A Ti_{Hf} center in ferroelectric orthorhombic hafnium oxide was studied in r²SCAN with HSE06 band edges (remark: less sure for a partly filled d or f shell; the carriers may be the host's own; a charge may not be stable; the host's gap may be too narrow; this method missed its lab check), where its E(+2/0) - E_VBM equals 0.75 eV and its E_CBM - E(+2/0) equals 5.34 eV.